{"compound": "Hf₂TiSi₂", "space_group": "P4/mbm", "system": "neutral Ti-site vacancy, 30-atom cell, from the pure elements", "method": "PET-OMat-S (machine-learned potential)", "energy of formation [eV]": 2.9}
{"compound": "VMoIr₆", "space_group": "P6̄m2", "system": "neutral vanadium antisite on the Ir site (site 2 of 2), 24-atom cell, from the pure elements", "method": "PBEsol", "energy of formation [eV]": 0.0}
{"compound": "SrAuP", "space_group": "I4̄m2", "system": "neutral P antisite on the Au site, 30-atom cell, from the pure elements", "method": "r²SCAN", "energy of formation [eV]": 0.7}
{"compound": "TaSn2Pt2Se10", "space_group": "P-3m1", "system": "neutral Ta-on-Pt antisite, 45-atom cell, from the pure elements", "method": "r²SCAN+D3(BJ)", "energy of formation [eV]": -0.4}
{"compound": "Hf₈CN₇", "space_group": "P2/m", "system": "neutral Hf-site vacancy (site 4 of 4), 32-atom cell, from the pure elements", "method": "PBEsol", "energy of formation [eV]": 4.9}
{"compound": "Pt₂Te₃", "space_group": "R3̄c", "system": "neutral native Te interstitial, 30-atom cell, Te-rich", "method": "BEEF-vdW", "remark": "doubtful: it includes the strain energy of another functional's geometry", "energy of formation [eV]": 2.5}
{"compound": "Ir2ZnGa", "space_group": "Fm-3m", "system": "neutral Ir-on-Zn antisite, 32-atom cell, from the pure elements", "method": "PET-OMAD-S (machine-learned potential)", "energy of formation [eV]": 1.6}
{"compound": "ZrCd", "space_group": "P4/nmm", "system": "neutral Cd-site vacancy, 36-atom cell, Cd-rich", "method": "HSE06", "remark": "doubtful: it includes the strain energy of another functional's geometry", "energy of formation [eV]": 1.3}
{"compound": "Ge₂SSe", "space_group": "P3m1", "system": "neutral Ge-site vacancy (site 5 of 6), 48-atom cell, from the pure elements", "method": "HSE06", "remark": "doubtful: it includes the strain energy of another functional's geometry", "energy of formation [eV]": -0.4}
{"compound": "HfZr₃N₂", "space_group": "P3̄m1", "system": "neutral N-site vacancy (next to 6 Zr), 36-atom cell, from the pure elements", "method": "r²SCAN+SOC", "remark": "doubtful: it includes the strain energy of another functional's geometry", "energy of formation [eV]": 4.1}
{"compound": "Pd₂AuSn", "space_group": "P4/mmm", "system": "neutral Au antisite on the Pd site, 32-atom cell, from the pure elements", "method": "BEEF-vdW", "remark": "doubtful: it relaxed to a cell whose proportions differ from the given one's by over 8%", "energy of formation [eV]": 0.8}
{"compound": "PbPdF₄", "space_group": "I4/mcm", "system": "neutral native Pd interstitial, 24-atom cell, from the pure elements", "method": "r²SCAN+rVV10", "energy of formation [eV]": 2.2}
{"compound": "Sc3NiAl5", "space_group": "P31m", "system": "neutral Sc-on-Al antisite (6-fold site), 27-atom cell, from the pure elements", "method": "OFR2", "remark": "doubtful: it includes the strain energy of another functional's geometry", "energy of formation [eV]": 1.3}
{"compound": "Sc2Te3", "space_group": "C2/m", "system": "neutral Te vacancy (site 2 of 2), 30-atom cell, Te-rich", "method": "HSE06", "remark": "doubtful: it includes the strain energy of another functional's geometry", "energy of formation [eV]": 3.8}
{"compound": "Ti3VGe4Si4", "space_group": "C2", "system": "neutral Si-on-Ge antisite (next to 3 Ge, 2 Si, 2 Ti and 3 V), 36-atom cell, from the pure elements", "method": "r²SCAN+SOC", "remark": "doubtful: it includes the strain energy of another functional's geometry", "energy of formation [eV]": -0.3}
{"compound": "ZnCrAlS₄", "space_group": "Imma", "system": "neutral S-site vacancy (next to 1 Al, 2 Cr and 1 Zn), 28-atom cell, from the pure elements", "method": "r²SCAN+rVV10", "energy of formation [eV]": 4.1}